crystal, symmetry, method, formation energy [eV per atom]
tetragonal Zn₄O₃Te, "I4̄2m, no. 121", DFT (PBEsol), -1.03